DFT results

DFT-r2SCAN run on MoMnC in Pmn21 finished: maximum magnetic moment on an individual atom = 2.74 μ_B, μ_0M_s = 0.00 T, modulus of the electron spin polarization P(EF) = 0.00 %, FM stabilisation energy against the most favourable competing order = -33 meV per magnetic atom
r2SCAN+rVV10 run on In2WO6 in P321 finished: bulk modulus = 171 GPa